HSE06 run on B on Si's site with added H near the interface of pseudomorphic Si0.75Ge0.25 on Si(001), 7.6 Å deep in Si0.75Ge0.25, measured from interface 1 (remark: one site in one model; not checked against measurements) finished: ΔE_rxn for passivation at E_F = (E_C + E_V)/2 of Si0.75Ge0.25 (molecular H2 reservoir, negative = exothermic) = 0.70 eV
r2SCAN run on C on N's site with added H near the interface of Si3N4 on the polar faces of GaN, 3.9 Å into the GaN from interface 1, the Ga face, (0001), of GaN against Si3N4 (remark: one site in one model; not checked against measurements) finished: ΔE_rxn for passivation at E_F = (E_C + E_V)/2 of GaN (molecular H2 reservoir, negative = exothermic) = -0.20 eV
HSE06 run on C on Si's site with added H near the interface of nitrided SiO2 on the polar faces of 4H-SiC, 5.8 Å into the 4H-SiC from interface 1, the Si face, (0001), of 4H-SiC against nitrided SiO2 (remark: one site in one model; not checked against measurements) finished: energy of the passivation reaction with atoms taken from or returned to H2 molecules, for a Fermi level in the middle of the 4H-SiC band gap (negative when exothermic) = 0.21 eV